Task: estimate the ωB97M-V//r²SCAN+rVV10 result for the etch step (*Si)2(*SiH)SiF + H2O(g) → (*Si)2SiF(OH) + *SiH2 (H2O breaking the Si-Si dimer bond) on Si(100)-(2×1) passivated with one H per dimer atom (two per dimer) (surface unit cell of 1.18 nm²) (remark: not checked against measurements).
Answer: E_ads before reaction (negative = bound) -0.29 eV and energy change from the separated reactants to the product -1.23 eV

Task: estimate the HSE06-D3(BJ)//r²SCAN+rVV10 with a CCSD(T) cluster correction result for the reaction O-SiH2(NHtBu)* + H → O-SiH2* + tBuNH2 (ligand's removal by a hydrogen atom; following O-H* + SiH2(NHtBu)2 → O-SiH2(NHtBu)* + tBuNH2; the grafted Si is bonded to one O of the surface) on hydroxylated (101) surface of α-cristobalite SiO2, 4.9 OH nm⁻², all single silanols (surface cell area 1.63 nm²) (remark: not checked against measurements).
Answer: E_ads before reaction (negative = bound) -0.02 eV and net reaction energy including product desorption, from separated reactants to separated products 0.63 eV